With r2SCAN, we obtain for Os migration by the interstitial mechanism in ZrB2 in P6/mmm a local magnetic moment on Os in the most stable configuration of 0 Bohr magnetons, a ground-state relaxation volume of 30.1 Å3, a minimum Os-B distance in the ground state of 2.04 angstrom and a minimum Os-Zr distance in the ground state of 2.64 angstrom.